Simulation summary

MnNi4Zn3O8 (C2/m); PBE+U; unit-cell edge length a: 10.53 Å; b-axis length: 6.080 Å; c: 6.080 Å; conventional unit-cell parameter β: 125.3 °
As2Br2TiZr, freestanding sheet; DFT-PBE; unit-cell edge length a: 3.592 Å; b-axis length: 6.444 Å; nearest-neighbor distance averaged over all atoms: 2.597 Å; vertical distance between the top and bottom atoms: 3.376 Å
CdPbSc4 (P-6m2, No. 187), +3% uniaxial strain along [1-100]; DFT-PBEsol; unit-cell edge length a: 5.102 Å; c: 6.177 Å; ρ: 6.104 g/cm^3; nearest-neighbor distance averaged over all atoms: 2.954 Å; shortest Pb nearest-neighbour distance: 2.897 Å; longest Pb bond length in the first coordination shell: 3.404 Å
CoTa (Pm-3m, No. 221); DFT-PBEsol; unit-cell edge length a: 3.032 Å; ρ: 14.29 g/cm^3; nearest-neighbor distance averaged over all atoms: 2.626 Å
HfO8Zr3 (Amm2, No. 38), at 5 GPa; DFT-PBE; unit-cell edge length a: 3.590 Å; b-axis length: 7.177 Å; c: 10.38 Å; ρ: 7.203 g/cm^3; nearest-neighbor distance averaged over all atoms: 2.073 Å; shortest O nearest-neighbour distance: 2.064 Å
Cd2MnO4 (Fmmm, No. 69), at 7.5 GPa; DFT-PBEsol; unit-cell edge length a: 5.087 Å; b-axis length: 5.088 Å; c: 11.68 Å; ρ: 7.551 g/cm^3; nearest-neighbor distance averaged over all atoms: 1.937 Å; shortest O nearest-neighbour distance: 1.799 Å
Rb2AgMnF6 (Fm-3m); DFT-PBEsol; unit-cell edge length a: 8.575 Å; ρ: 4.716 g/cm^3; nearest-neighbor distance averaged over all atoms: 2.201 Å; shortest Rb nearest-neighbour distance: 3.039 Å; longest Rb bond length in the first coordination shell: 3.039 Å
GeSi5 (P3m1, No. 156), at 2 GPa; DFT-PBE; unit-cell edge length a: 3.869 Å; c: 18.92 Å; ρ: 2.885 g/cm^3; nearest-neighbor distance averaged over all atoms: 2.356 Å; shortest Ge nearest-neighbour distance: 2.381 Å; longest Ge bond length in the first coordination shell: 2.404 Å
C3NbTaW (P3m1, No. 156), -2.25% uniaxial strain along [0001]; DFT-r2SCAN; unit-cell edge length a: 3.161 Å; c: 7.505 Å; ρ: 12.63 g/cm^3; nearest-neighbor distance averaged over all atoms: 2.202 Å; shortest W nearest-neighbour distance: 2.179 Å; longest W bond length in the first coordination shell: 2.198 Å
Hf3Si5W4 (Cm, No. 8), +1.5% biaxial strain in the (001) plane; DFT-PBE; unit-cell edge length a: 10.80 Å; b-axis length: 4.507 Å; c: 8.431 Å; ρ: 11.43 g/cm^3; nearest-neighbor distance averaged over all atoms: 2.548 Å; shortest Hf nearest-neighbour distance: 2.725 Å
Li2O6SbTa (R3, No. 146), -1% biaxial strain in the (0001) plane; DFT (LDA); unit-cell edge length a: 5.032 Å; c: 13.71 Å; ρ: 6.838 g/cm^3; nearest-neighbor distance averaged over all atoms: 1.936 Å; shortest Sb nearest-neighbour distance: 1.952 Å; longest Sb bond length in the first coordination shell: 1.997 Å
B3O10SbZn4 (Cm, No. 8), +1% uniaxial strain along [100]; DFT-PBE; unit-cell edge length a: 8.081 Å; b-axis length: 16.35 Å; c: 3.396 Å; ρ: 4.420 g/cm^3; nearest-neighbor distance averaged over all atoms: 1.587 Å; shortest B nearest-neighbour distance: 1.376 Å